Computed values

Q: What does r2SCAN+rVV10 give for monoclinic BiRuO4 (C2/c)?
A: The largest atomic moment is 1.34 μB, the magnetisation is 0.00 T and the lead of parallel spins over the best other order is -187.9 meV per magnetic atom.

Task: estimate the r2SCAN+U result for orthorhombic NiCoScF7 (C2221).
Answer: largest atomic moment 2.61 μB, magnetisation 0.00 T and lead of parallel spins over the best other order -11 meV per magnetic atom

Q: What does r2SCAN give for ZrVZn (Imm2)?
A: The largest atomic moment is 0.92 μB, the magnetisation is 0.00 T and the size of the spin polarisation at Fermi level is 0.00 %.

Task: estimate the r2SCAN+rVV10 result for triclinic CrNbRuSe6 (P-1).
Answer: largest atomic moment 2.71 μB, magnetisation 0.00 T, size of the spin polarisation at Fermi level 0.00 % and lead of parallel spins over the best other order -8 meV per magnetic atom

Q: What does r2SCAN give for Mn3Co2Ge5 (P212121)?
A: The largest atomic moment is 2.98 μB, the magnetisation is 0.00 T, the size of the spin polarisation at Fermi level is 0.00 % and the lead of parallel spins over the best other order is -16 meV per magnetic atom.

Q: What does r2SCAN give for rhombohedral NbVC2 (R-3m) (remark: the magnetic order is undecided)?
A: The largest atomic moment is 0.32 μB, the magnetisation is 0.00 T, the size of the spin polarisation at Fermi level is 0.00 % and the lead of parallel spins over the best other order is -1 meV per magnetic atom.

Q: What does r2SCAN+rVV10 give for BiFeO3 (Cc)?
A: The largest atomic moment is 3.71 μB, the magnetisation is 0.00 T and the lead of parallel spins over the best other order is -175.7 meV per magnetic atom.
When BiFeO3 (perovskite, R3c) is measured, the ordered moment is 3.7 μB (for Fe, neutron diffraction). When BiFeO3 (rhombohedral R3c) is measured, the saturation magnetisation is 0.0149 T (film, 298 K, weak ferromagnetism, maximum field 30 kOe, substrate contribution subtracted, magnetic hysteresis loop).

Task: estimate the r2SCAN result for monoclinic Cu3RuO5 (P2/m) (remark: the magnetic order is undecided).
Answer: largest atomic moment 0.86 μB and magnetisation 0.00 T

Q: What does r2SCAN give for Ti5Mn4 (I4/mmm)?
A: The largest atomic moment is 2.27 μB, the magnetisation is 0.14 T and the size of the spin polarisation at Fermi level is 77 %.

Q: What does r2SCAN give for monoclinic MnPdGe2 (P21/m)?
A: The largest atomic moment is 3.14 μB, the magnetisation is 0.00 T, the size of the spin polarisation at Fermi level is 0.00 % and the lead of parallel spins over the best other order is -82 meV per magnetic atom.

Task: estimate the r2SCAN result for AgCu3Ni2Ge2S8 (P2).
Answer: largest atomic moment 1.27 μB, magnetisation 0.00 T, size of the spin polarisation at Fermi level 0.00 % and lead of parallel spins over the best other order -23.6 meV per magnetic atom

Q: What does r2SCAN+rVV10 give for monoclinic Y2Co2Se5 (Cm)?
A: The largest atomic moment is 2.33 μB, the magnetisation is 0.00 T and the lead of parallel spins over the best other order is -151 meV per magnetic atom.